HfNi<sub>4</sub>Ag (F-43m, no. 216) by PET-OMat-S (machine-learned potential) -> volume 13.1 Å³ per atom
Sr2Ca4SeTe5 (C2/m) by HSE06 hybrid DFT -> volume 33.0 Å³ per atom